triclinic Hf2ON2 (P1, #1), Hf self-interstitial
functional: r2SCAN with HSE06 band edges
remark: further charges may be stable
ZPL energy for hole capture by the +3 charge state: 1.66 eV
Franck–Condon shift for hole capture at charge +3: 0.60 eV
mean energy of the phonons coupled to hole capture by a centre of charge +3: 57 meV
HR factor S, lower limit (h⁺ capture, charge state +3): 10.5
classical hole capture barrier from the configuration coordinate diagram (initial charge +3): 0.48 eV
PL band maximum ħω_max for radiative capture of a VBM hole in charge state +3: 1.07 eV

GdxY1−xVO3 (x = 0.625) (Pnma, #62), random solid solution
functional: r2SCAN+U
average sphere-integrated spin moment magnitude per Gd atom: 6.83 Bohr magnetons
average sphere-integrated spin moment magnitude per V atom: 1.52 Bohr magnetons